| Crystal | Symmetry | Theory | Remark | Energy of mixing ΔE_mix (reference states: CaF2 and CdF2, both in space group Fm-3m) [meV atom⁻¹] |
|---|---|---|---|---|
| CaCd3F8 | Pm-3m, No. 221 | LDA (VWN) | doubtful: it includes the strain energy of another functional's geometry | 2.482 |